Computed values

At the hybrid DFT (HSE06) level, the complex formed by an aluminum-for-silicon substitution and a carbon-on-silicon antisite defect in 4H-SiC (remark: shallow levels aren't counted) shows a highest stable charge of 0 e and a lowest stable charge of -1 e.